Calculated properties

- gas-phase ion-pair formation e⁻ + CrO2(NMe2)2 → CrO2(NMe2)⁻ + NMe2⁺ (rearranged) + e⁻: r2SCAN-D4//ωB97X-D3(BJ) (remark: not checked against measurements; the double hybrid and the other functionals disagree) thermochemical onset at 0 K 6.96 eV
- the gas-phase dissociative ionization e⁻ + MgCp2(NH3) → MgCp(NH3)⁺ + Cp + 2 e⁻: r2SCAN-D4//ωB97X-D3(BJ) (remark: not checked against measurements) thermochemical onset at 0 K 8.01 eV
- NbI4⁺ formation from gas-phase NbI5 (e⁻ + NbI5 → NbI4⁺ + I + 2e⁻): CCSD(T)//ωB97X-D3(BJ) (remark: not checked against measurements) thermochemical onset at 0 K 8.33 eV
- gas-phase dissociative ionization e⁻ + HfCl3(hmds) → HfCl2(hmds)⁺ (rearranged) + Cl + 2 e⁻, hmds: bis(trimethylsilyl)amido: ωB97M-V//ωB97X-D3(BJ) (remark: not checked against measurements) thermochemical onset at 0 K 10.69 eV
- gas-phase dissociative ionization e⁻ + SeCl(OtBu) → SeCl⁺ + OtBu + 2 e⁻: CCSD(T)//ωB97X-D3(BJ) (remark: not checked against measurements) thermochemical onset at 0 K 11.83 eV
- gas-phase ion-pair formation e⁻ + Cu(acac)(py) → Cu(acac)⁻ + pyridine⁺ + e⁻, acac: acetylacetonato, py: pyridine: r2SCAN-D4//ωB97X-D3(BJ) (remark: not checked against measurements) thermochemical onset at 0 K 9.86 eV
- gas-phase dissociative ionization e⁻ + Pd(OH)(hfac) → Pd(hfac)⁺ + OH + 2 e⁻, hfac: hexafluoroacetylacetonato: r2SCAN-D4//ωB97X-D3(BJ) (remark: not checked against measurements) thermochemical onset at 0 K 11.00 eV
- gas-phase ion-pair formation e⁻ + V(NtBu)H3 → VH3⁻ + NtBu⁺ (rearranged) + e⁻: PBE0-D3(BJ)//ωB97X-D3(BJ) (remark: not checked against measurements; the double hybrid and the other functionals disagree) thermochemical onset at 0 K 8.37 eV
- the gas-phase dissociative ionization e⁻ + MgCp(OSiMe3) → Mg(OSiMe3)⁺ (rearranged) + Cp + 2 e⁻: B2GP-PLYP-D3(BJ)//ωB97X-D3(BJ) (remark: not checked against measurements) thermochemical onset at 0 K 10.65 eV
- the gas-phase ion-pair formation e⁻ + YPhCl2 → YCl2⁺ + Ph⁻ + e⁻: ωB97M-V//ωB97X-D3(BJ) (remark: not checked against measurements) thermochemical onset at 0 K 8.94 eV
- the gas-phase dissociative electron attachment e⁻ + HiPr-fmd → CH3CHNHCHNCH(CH3)2⁻ + CH3, parent molecule: N,N'-diisopropylformamidine: CCSD(T)//ωB97X-D3(BJ) (remark: not checked against measurements) thermochemical onset at 0 K 3.25 eV
- gas-phase dissociative electron attachment e⁻ + Mo(vtms)(CO)5 → Mo(CO)5⁻ + SiMe3(vinyl), vtms: vinyltrimethylsilane: PBE0-D3(BJ)//ωB97X-D3(BJ) (remark: not checked against measurements) thermochemical onset at 0 K -0.76 eV